Calculated properties

Q: What does r2SCAN+rVV10 give for the etch step (*O)2SiF2 + NH3(g) → (*O)SiF2(NH2) + *OH (NH3 breaking the Si-O back bond; once the site has reacted with 1 HF) on α-cristobalite SiO2(101) with 4.9 single silanols per nm² (1.63 nm² cell)?
A: The vacuum-aligned HOMO level of the starting slab is -8.20 eV, the slab conduction band minimum (CBM) including surface states, relative to vacuum, before reaction is -1.59 eV and the transition-state shift in the cell's outward dipole moment, referenced to the surface before the step is 0.24 e Å.